Formula  Space group  Method  Result
Y2RhIrIn4  Amm2  DFT-r2SCAN  permittivity at 633 nm (ε1) 0.77; permittivity at 633 nm (ε2) 17
Zr4Co7Ge6  Im-3m  DFT-r2SCAN  bulk modulus 164 GPa
LaSc2Cu  P4/mmm  DFT-r2SCAN  permittivity at 633 nm (ε1) -9.7; permittivity at 633 nm (ε2) 20
MgPdGa2  Cmcm  DFT-r2SCAN  states at the Fermi level per eV per atom of its element (Pd 4d) 0.15; states at the Fermi level per eV per atom of its element (Ga 4s) 0.060; states at the Fermi level per eV per atom of its element (Ga 4p) 0.35
SrPd2Sb  Pnma  DFT-r2SCAN  permittivity at 633 nm (ε1) 6.7; permittivity at 633 nm (ε2) 17
BaNi2N4  Cmmm  DFT-r2SCAN  mean Bader basin volume (Ba) 26.0 Å³; mean Bader basin volume (Ni) 17.1 Å³; mean Bader basin volume (N) 11.0 Å³
C4H6N4O4  P-1  r²SCAN+rVV10  electrons per atom (filled shells, N 2p) 3.2; band centre from the valence band top (filled shells, N 2p) -6.28 eV
ordered Zr0.5Ti1.5Pd  P4mm  DFT-r2SCAN  colour CIELAB (L*) 84; colour CIELAB (a*) 0.00; colour CIELAB (b*) 3; colour CIELAB (C*) 3